{"compound": "ZrPdNiGe", "space_group": "F4̄3m, cubic", "method": "SevenNet-0 (machine-learned potential)", "lowest zone-center optical phonon frequency (negative if imaginary) [cm-1]": 42.35}
{"compound": "Pb₄GeSn₃", "space_group": "P2, monoclinic", "method": "r2SCAN+rVV10", "ΔH_f [eV atom⁻¹]": 0.2}
{"compound": "HfTi₂S₃", "space_group": "P6̄2c, hexagonal", "method": "HSE06", "ΔH_f [eV atom⁻¹]": -1.6}
{"compound": "Zn₃S₂Te", "space_group": "I4̄m2, tetragonal", "method": "RS-DDH", "theoretical energy band gap [eV]": 2.2}
{"compound": "YFe₂GeSi", "space_group": "I4mm, tetragonal", "system": "+1.5% biaxial strain in (001), no Poisson relaxation", "method": "r2SCAN", "remark": "doubtful: it relaxed to a cell whose proportions differ from the given one's by over 8%; without LO-TO splitting", "maximum zone-center phonon frequency (no LO-TO splitting) [cm-1]": 360}
{"compound": "Cd2Mg2S3Se", "space_group": "Amm2", "method": "PBEsol", "ΔH_f [eV atom⁻¹]": -1.0}
{"compound": "Nb3TeSe8", "space_group": "C2/m", "method": "LDA", "remark": "doubtful: it includes the strain energy of another functional's geometry", "ΔH_f [eV atom⁻¹]": -0.6}
{"compound": "AgZnInTe2Se", "space_group": "P1", "method": "LDA", "remark": "doubtful: it includes the strain energy of another functional's geometry", "AgZnInTe₃–AgZnInSe₃ mixing energy (Cm endmembers as reference) [meV per atom]": 6.064}
{"compound": "Ca₃MgO", "space_group": "Pm3̄m, cubic", "method": "MS0", "volume [A^3/atom]": 25}
{"compound": "KCdPO₄", "space_group": "I4̄, tetragonal", "method": "PBEsol", "theoretical energy band gap [eV]": 3.3}
{"compound": "Sn3InO", "space_group": "Pm-3m", "method": "HSE06", "bulk elastic modulus [GPa]": 63}
{"compound": "HfTaSe₂Te₂", "space_group": "P2/m, monoclinic", "method": "BEEF-vdW", "remark": "without LO-TO splitting", "maximum zone-center phonon frequency (no LO-TO splitting) [cm-1]": 215}
{"compound": "Sc₄SiSe₃", "space_group": "I4/mmm, tetragonal", "system": "-2% strain applied along the [100] axis", "method": "PET-OMAD-S (machine-learned potential)", "remark": "without LO-TO splitting", "maximum zone-center phonon frequency (no LO-TO splitting) [cm-1]": 368}
{"compound": "Ni₃Ag₂Bi", "space_group": "P6̄m2, hexagonal", "system": "keeping the Ni₃In₂Bi lattice", "method": "HSE06", "theoretical energy band gap [eV]": 0.0}
{"compound": "V₂MoFe", "space_group": "Fm3̄m, cubic", "method": "HISS", "Poisson's ratio ν_H in the Hill approximation": 0.265, "longitudinal sound velocity v_l (polycrystalline) [km/s]": 7.250, "aggregate shear-wave velocity V_S [km/s]": 4.098, "Debye characteristic temperature from elastic data [K]": 582.2}
{"compound": "rubidium aluminate", "space_group": "I4̄2d, tetragonal", "method": "M06-SX", "theoretical direct band gap [eV]": 6.018, "hole effective mass m_h* harmonically averaged over directions [m0]": 1.691}
{"compound": "In₅P₄Sb", "space_group": "I4̄m2, tetragonal", "method": "PET-OMAD-S (machine-learned potential)", "elastic constant C44 [GPa]": 35.79, "Poisson's ratio ν_H in the Hill approximation": 0.304, "empirical Vickers hardness estimate [GPa]": 4.033, "longitudinal sound velocity v_l (polycrystalline) [km/s]": 4.342, "aggregate shear-wave velocity V_S [km/s]": 2.304, "Debye characteristic temperature from elastic data [K]": 255.4}
{"compound": "CsTlI2", "space_group": "R3m", "method": "PET-MAD-S 1.6 (machine-learned potential)", "remark": "without LO-TO splitting", "maximum zone-center phonon frequency (no LO-TO splitting) [cm-1]": 69}
{"compound": "Mn₂Ge", "space_group": "P6₃/mmc, hexagonal", "system": "+4.5% shear deformation between [0001] and [112̄0]", "method": "r2SCAN", "remark": "doubtful: two programs disagree under PBEsol", "lowest zone-center optical phonon frequency (negative if imaginary) [cm-1]": 120.2}
{"compound": "BaPbC₄N₄S₄", "space_group": "C2, monoclinic", "method": "LDA", "remark": "doubtful: it includes the strain energy of another functional's geometry", "ΔH_f [eV atom⁻¹]": -0.2}
{"compound": "YInCO", "space_group": "R3̄m, rhombohedral", "method": "r2SCAN", "remark": "doubtful", "static ε_r": 20}
{"compound": "Hf₂TiGeC₄", "space_group": "P3m1, trigonal", "method": "PET-MAD-S 1.6 (machine-learned potential)", "volume [A^3/atom]": 14}
{"compound": "TiMoS₃Te", "space_group": "P3m1, trigonal", "method": "PBEsol", "DOS near E_F (about ±0.2 eV) [states/eV per atom]": 0.453, "largest on-site spin moment [Bohr magnetons]": 0.000}
{"compound": "PbSi₅C₆", "space_group": "C222, orthorhombic", "method": "LDA", "hole effective mass m_h* harmonically averaged over directions [m0]": 0.511}